First-principles data

AlCrMn2 (Fm-3m) by r2SCAN with spin–orbit coupling -> spin magnetisation 0.88 T
In3ThCl7 (Cm) by r2SCAN+rVV10 -> hole mass (along b) 0.83 m_e, hole mass (at 2° from [10−1]) 1.6 m_e, hole mass (at 17° from [101]) 2.8 m_e
RhSn (P6/mmm) by r2SCAN meta-GGA -> unscreened plasma energy of free electrons 5.44 eV, least unscreened plasma energy over polarisations 2.63 eV, lowest plasmon 13.67 eV, plasmonic quality −ε1/ε2 at 633 nm 0.06, sunlight absorbed by an opaque piece 41 %, daylight through a 10 nm film 26 %
ZnCo6Fe (P-6m2) by r2SCAN meta-GGA -> plasma frequency 5.31 eV, rms Fermi velocity 3.73 ×10⁵ m/s, resistivity times mean free path 9.88 ×10⁻¹⁶ Ω m², lowest plasma frequency 5.10 eV, highest plasma frequency 5.70 eV, resistivity times mean free path along best axis 8.47 ×10⁻¹⁶ Ω m²